Computed values

A 2D sheet of hafnium disulfide was studied in r2SCAN, where its ionization potential equals 6.73 eV.
A 2D sheet of gallium(II) sulfide (+1.2% biaxial strain in its plane) was studied in PBE, where its ionization potential equals 6.17 eV.